Simulation summary

1. Ge(110), with one H on each top Ge atom, etch step (*Ge)(*GeH)2GeCl + H2O(g) → (*Ge)(*GeH)GeCl(OH) + *GeH2 (H2O breaking the Ge-Ge chain bond), 1.36 nm² cell: RPBE//r²SCAN+rVV10 (remark: not checked against measurements) adsorption energy before reaction (negative if bound) -0.04 eV, reaction energy (from the separated reactants to the product) 1.85 eV
2. Si3N4 (P63/m), (11-21) surface, β-Si3N4-type structure, 13.8 Å slab, relaxed in the 1×1 cell, a corrugated cut whose sides interlock by 0.52 Å, with Si outermost on both sides, for the Si atom 0.39 Å below the outermost atom: r²SCAN (remark: a lower structure may be missing; may depend on the slab's thickness) outward displacement from the bulk site -0.31 Å, lateral displacement from the bulk site 0.18 Å, Bader charge 2.96 e, shortest Si-N distance 1.602 Å
3. amorphous 2:1:2 indium-gallium-zinc oxide, O atom (bonded to 2 In and 2 Zn; 3.07 Å from the defect) at an O vacancy (charge +2; the missing O was bonded to 3 In and 1 Zn; nearest metals Zn at 2.0 Å, In at 2.2 Å, In at 2.6 Å, Zn at 2.8 Å and In at 3.2 Å): LAK on r²SCAN geometries (remark: such values missed their lab check; a learned potential made the glass) quadrupole coupling C_Q of ¹⁷O 1.96 MHz
4. the aqueous cleavage of the Si-N bond of SiF3-NHCH3 (a cluster model of SiCN) by HF2⁻, 3 further explicit waters, etchant at 1 mol/L, associative path: PBE0-D3(BJ)/SMD//B3LYP-D4 (remark: this method missed its lab check) Gibbs energy of the fourth transition state relative to the separated reactants (Si-N breaks, 25 °C) -39.9 kJ/mol, Gibbs energy of the product complex relative to the separated reactants (25 °C) -95.5 kJ/mol
5. the gas-phase dissociation LaCl3(NMe3)⁺ (in loosely held pieces) → LaCl3 + NMe3⁺: ωB97M-V//ωB97X-D3(BJ) (remark: not checked against measurements) dissociation energy at 0 K 0.67 eV
6. α-PbO2-type TiO2 with 2 W for Ti and 1 Ti vacancy in 16 formula units, lowest arrangement found, stress-free: r²SCAN+rVV10 (remark: this method missed its lab check; these methods wrongly put other TiO2 phases below rutile; the α-PbO2-type cell's phonons weren't tested) energy relative to the rutile phase 5.6 meV per formula unit
7. cubic scandium sesquioxide (Ia3̄, cubic), zirconium substituting for scandium, charge +1, on the Sc site with 6 O at 2.08 to 2.16 Å, atom: Sc with 6 O at 2.08 to 2.16 Å, 3.3 Å from the defect: PBEsol ΔSCF on r²SCAN geometries (remark: such values missed their lab check, which had only other elements) core-level Sc 2p binding-energy shift (relative to the same site in the perfect crystal) 0.29 eV, core-level Sc 2p binding-energy shift (relative to the mean over Sc's sites in the perfect crystal) 0.36 eV
8. intermediate in the aqueous cleavage of the Sn-O bond of Sn(CH3)(OH)2-OSn(OH)2CH3 (a cluster model of a tin-oxo resist) by HF with H3O⁺, 3 further explicit waters, etchant at 1 mol/L, its parts already together, a path on which the metal first binds the new group; at this point: with the bond whole and a new group other than water on the metal: ωB97M-V/SMD//B3LYP-D4 Sn-O Wiberg bond order (bond to the leaving group) 0.36
9. A-type lanthanum sesquioxide, chromium substituting for lanthanum, charge -2, spin 5/2, about C1 symmetry, nucleus: Cr with 2 O at 2.03 Å, part of the defect and with the most spin: HSE06 (remark: transition-metal guests' couplings missed their lab check; this charge is never the stable one; the ground state is unsure; the orbital term is left out, and may be large) principal ⁵³Cr hyperfine value (smallest in size) -17.6 MHz, principal ⁵³Cr hyperfine value (middle in size) -18.9 MHz, principal ⁵³Cr hyperfine value (largest in size) -20.9 MHz, core-polarization part of the isotropic ⁵³Cr hyperfine coupling 45.7 MHz
10. bare (010) facet of β-phase Ga₂O₃, band of the Si-O stretch of O bonded to two Ga and Si (one mode per cell) at the reacting site after the step SiMe3(NMe2) → SiMe3* + NMe2*, 1.4 nm² cell: PBEsol (remark: not checked against measurements; the product may have lower forms) infrared intensity (per cell, field normal to the surface) 19 km/mol
11. amorphous 3:2:1 indium-gallium-zinc oxide, O atom (bonded to 2 In and 1 Ga; 3.00 Å from the defect) at an O vacancy (charge +2; the missing O was bonded to 3 In and 1 Ga; nearest metals In at 2.3 Å, In at 2.4 Å, Ga at 2.4 Å, In at 2.5 Å and Ga at 3.7 Å): r²SCAN (remark: such values missed their lab check; a learned potential made the glass) quadrupole coupling C_Q of ¹⁷O 5.20 MHz, field-gradient asymmetry η 0.48
12. diffusion of the interstitial C along the Σ11 (113)[1-10] symmetric tilt grain boundary in L12 Al3Sc: RPBE (remark: not checked against measurements) segregation energy from the same defect in bulk Al3Sc (negative if bound) -0.37 eV
13. lone Zr adatom at a square-microfaceted A step on Ag(111): r²SCAN+rVV10 (remark: this method missed its lab check on metal adatoms; functionals disagree on its spin; one such structure, met by chance) adsorption energy from the free atom, once it has entered or rearranged the surface -4.605 eV
14. Ni at the Ru(0001)/Si-terminated 3C-SiC(111) coincidence interface, one solute atom per 0.76 nm², matched at 4:3 surface cells, rotated by 30°, SiC strained by 1.4% and 1.4%: RPBE (remark: the same calculation in r2SCAN missed its lab check; an idealized interface, with no sites tried inside the SiC) Rice-Wang change in the work of separation per solute atom (negative if embrittling) (solute on the Ru fracture surface) 0.06 eV
15. the aqueous cleavage of the Ti-N bond of Ti(OH)3-NH2 (a cluster model of the oxidised surface of a nitride of Ti) by H2O2 (keeping its O-O bond), 3 further explicit waters, etchant at 1 mol/L, a path on which the metal first binds the new group: PBE0-D3(BJ)/SMD//B3LYP-D4 (remark: this method missed its lab check; in ωB97M-V/SMD it lies below a neighboring minimum, so is no barrier from that side; includes the metal's uptake of water; the metal may hold too few waters) Gibbs energy of the third transition state relative to the separated reactants (H transfer, 25 °C) -22.5 kJ/mol
16. amorphous 3:1:2 indium-gallium-zinc oxide, H atom (neighbours In at 1.93 Å (which has 5 O), In at 2.05 Å (4 O); nearest O at 2.56 and 2.58 Å) at an O vacancy with one H 2.2 Å away (charge 0; as H on metal; the missing O was bonded to 2 In and 1 Ga; the metals nearest to the vacant site are Ga at 1.7 Å, In at 2.0 Å, In at 2.4 Å, Ga at 3.4 Å and Zn at 3.5 Å): r²SCAN (remark: a learned potential made the glass; this form is never the stable one in HSE06) net s spin on the atom (in its PAW sphere) 0.032 electrons
17. a-GeSe₂, reaction Ge-Se + H2S → Ge-SH + H-Se of one molecule with one Ge-Se bond, lowest found in a search over such bonds: r²SCAN+rVV10 (remark: this method missed its lab check on reaction energies; a learned potential made the glass) reaction energy (from the free gas and the empty glass, negative if favourable) -0.19 eV
18. cubic yttrium sesquioxide (Ia3̄, cubic), interstitial hydrogen atom paired with an interstitial hydrogen atom, charge +1, spin 1/2, about C1 symmetry, nucleus: O with 4 Y at 2.24 to 2.32 Å and 1 H at 2.54 Å, 2.54 Å from the atom with the most spin: HSE06 (remark: this charge is never the stable one) net p spin on the atom (in its PAW sphere) 0.046 electrons
19. baddeleyite-type hafnium(IV) oxide, zirconium substituting for hafnium paired with zirconium substituting for hafnium, charge -1, spin 1/2, about C1 symmetry: r²SCAN on HSE06 geometries net spin on all the Hf atoms 0.16 electrons, net spin on all the O atoms 0.32 electrons, net spin on all the Zr atoms 0.53 electrons
20. amorphous ternary oxide containing indium and gallium in a mole ratio of 3 to 1, O atom (neighbours Ga at 1.91 Å (which has 4 O), Ga at 2.06 Å (5 O), In at 2.24 Å (6 O), In at 2.30 Å (5 O); 2.44 Å from the defect) at an O vacancy (charge 0; the missing O was bonded to 2 In and 1 Ga; nearest metals In at 1.9 Å, In at 2.1 Å, Ga at 2.1 Å, In at 3.4 Å and In at 3.5 Å), 1 eV broadening, energy scale calibrated to ZnO's measured peak: LAK with a full core hole on r²SCAN geometries (remark: such values missed their lab check; a learned potential made the glass; it may ionize in a larger cell) onset of the O K-edge absorption (where the cross-section reaches 0.25 Mb) 531.40 eV, centroid of the O K-edge absorption (over 528 to 548 eV) 538.46 eV, peak energy of the O K-edge absorption (1st of 5 peaks) 533.3 eV, peak energy of the O K-edge absorption (2nd of 5 peaks) 536.3 eV, peak energy of the O K-edge absorption (3rd of 5 peaks) 539.5 eV, peak energy of the O K-edge absorption (4th of 5 peaks) 542.2 eV
21. Ca in place of Zn at the 180° domain wall on (21-30) in wurtzite ZnO, an IDB* with a kink every 2½ cells, whose step moves those kinks, charge 0, one defect per 89 Å² of wall: HSE06 on r²SCAN+rVV10 geometries (remark: not checked against measurements) binding energy to the wall (positive if they attract) 0.062 eV, size of its energy difference between the two domains 0.000 eV
22. clean wz-ZnO(101̄0) surface, ordered monolayer of the thiol C11H22S (R-SH → RS* + H*, R = undec-10-enyl, H* on a surface anion): optB88-vdW on rev-vdW-DF2 geometries (remark: this kind of calculation missed its lab check) packing density with the lowest energy per molecule (out of 2.98, 3.98 and 4.47) 2.98 molecules/nm²
23. amorphous 1:4:1 indium-gallium-zinc oxide, O atom (neighbours Ga at 1.83 Å (which has 5 O), Ga at 1.86 Å (4 O), Zn at 2.06 Å (5 O)), defect-free, quenched sample 1, 1 eV broadening, energy scale calibrated to ZnO's measured peak: r²SCAN with half a core hole (remark: such values missed their lab check; a learned potential made the glass) onset of the O K-edge absorption (where the cross-section reaches 0.25 Mb) 532.57 eV, centroid of the O K-edge absorption (over 528 to 548 eV) 539.18 eV, peak energy of the O K-edge absorption (1st of 3 peaks) 535.0 eV, peak energy of the O K-edge absorption (2nd of 3 peaks) 536.9 eV, peak energy of the O K-edge absorption (3rd of 3 peaks) 539.9 eV
24. ZnF₂ (110), ligand transfer F* + GeCl4 → Cl* + GeFCl3, which hands Cl to a top Zn atom (originally bonded to 5 F), 1.65 nm² cell: r²SCAN+rVV10 (remark: not checked against measurements) energy of the most strongly bound state found (relative to the separated reactants) -1.21 eV, reaction energy (from the most strongly bound state found to the separated products) 1.00 eV
25. CH₂C(CH₂)NC(CH₂)N* on NiSi(010) (Ni/Si termination, cell with b < a < c): rev-vdW-DF2 (remark: the surface itself rearranges) net Bader charge on the adsorbate -2.73 e, work function change on adsorption (one adsorbate per 1.16 nm²) -0.65 eV, highest harmonic wavenumber of the adsorbate 3121 cm-1
26. iodine transfer to the surface (SiI₂* → SiI* + I*) on Si-terminated TaSi₂(101̄2) with an initial Si adatom density of 15.7 nm⁻², 1.53 nm² cell: harmonic transition-state theory on r²SCAN+rVV10//rev-vdW-DF2 (remark: the same calculation in rev-vdW-DF2 missed its lab check on clean surfaces' barriers; the barrier may be too high, as the path starts above the reactants' lowest state; counts from the reactant's rearranged layer; the top may be too high, as its layer is in a higher form than the reactant's; the layer is metastable) log10 of the reaction probability per collision from the gas (300 °C) 0.0
27. aluminium nitride (AlN), yttrium substituting for aluminum, charge +1, spin 1/2, about Cs symmetry, nucleus: Al with 4 N at 1.86 to 1.90 Å, 5.27 Å from the atom with the most spin, mean of 2 alike: DD-PBE0 on HSE06 geometries (remark: the isotropic part lacks core polarization) isotropic ²⁷Al hyperfine coupling a 2.42 MHz, axial ²⁷Al hyperfine coupling b (A∥ = a + 2b) 0.16 MHz
28. exit-channel complex of the protolysis ScHBr₂(g) + H₂(g) → ScH₂Br(g) + HBr(g), singlet: ωB97X-D3(BJ) entropy at 298 K and 1 bar relative to the separated reactants -93.6 J/(mol K), total Hirshfeld charge on the first reactant's atoms 0.10 e
29. ethanethiol/Ru(101̄0) adsorption system with a bare substrate surface, coverage 1.09 per nm², intact: rev-vdW-DF2 (remark: at best metastable, as a reacted form is lower in r2SCAN+rVV10) shortest bond from adsorbate S to surface Ru 2.32 Å
30. amorphous 1:1:2 indium-gallium-zinc oxide, O atom (neighbours Ga at 1.83 Å (which has 4 O), Ga at 1.85 Å (4 O), Zn at 2.14 Å (4 O); 3.19 Å from the defect) at an O vacancy (charge 0; the missing O was bonded to 1 In and 2 Zn; nearest metals Zn at 1.9 Å, Zn at 2.0 Å, Ga at 2.7 Å, In at 2.7 Å and Zn at 3.5 Å), 1 eV broadening, energy scale calibrated to ZnO's measured peak: LAK with a full core hole on r²SCAN geometries (remark: not checked against measurements; a learned potential made the glass) peak cross-section of the O K-edge absorption (1st of 3 peaks) 1.19 Mb, peak cross-section of the O K-edge absorption (2nd of 3 peaks) 0.60 Mb, peak cross-section of the O K-edge absorption (3rd of 3 peaks) 0.46 Mb
31. pristine (1̄11) facet of monoclinic-phase ZrO₂, ordered monolayer of the carboxylic acid C13H23F3O2 (R-COOH → RCOO* + H*, R = 12,12,12-trifluorododecyl, H* on a surface anion), 4.51 molecules per nm², 2 per cell: BEEF-vdW on rev-vdW-DF2 geometries (remark: this kind of calculation missed its lab check; such changes were mostly too negative) change in work function on coating (the step in the vacuum level, with no band bending) 1.58 eV
32. gaseous SiCpF2, name: (cyclopentadienyl)difluorosilicon: G0W0@ωB97X-D3(BJ)//ωB97X-D3(BJ) (remark: not checked against measurements) binding energy of occupied level 1 (counted from the highest, with levels of like energy grouped) 9.0 eV, binding energy of occupied level 2 (counted from the highest, with levels of like energy grouped) 9.2 eV, binding energy of occupied level 3 (counted from the highest, with levels of like energy grouped) 10.6 eV, binding energy of occupied level 4 (counted from the highest, with levels of like energy grouped) 11.0 eV, binding energy of occupied level 5 (counted from the highest, with levels of like energy grouped) 13.1 eV, binding energy of occupied level 6 (counted from the highest, with levels of like energy grouped) 13.4 eV